{"compound": "Sc-Fe-Al compound ScFe4Al", "space_group": "F-43m, cubic", "system": "(110) surface plane, terminated by a half layer of Fe over ScFe2Al", "method": "DFT-r2SCAN", "sphere-integrated magnetisation of the outermost iron atoms [Bohr magnetons]": 2.83, "sphere-integrated magnetisation of the outermost scandium atoms [Bohr magnetons]": 0.46}
{"compound": "CaFe5O7", "space_group": "Cmcm", "system": "(130) surface, ending in CaO (out of CaO3) over 2 O, 2 Fe, 2 O (out of CaO3), 2 Fe, 2 O, 2 Fe, 2 O, 2 Fe, CaO3, 2 Fe, 2 O, 2 O, 2 Fe, CaO3 and 2 Fe", "method": "r²SCAN+U", "change in distance of the outermost Ca atoms from the slab midplane on relaxation [angstrom]": -0.01, "change in distance of the outermost O atoms from the slab midplane on relaxation [angstrom]": 0.18}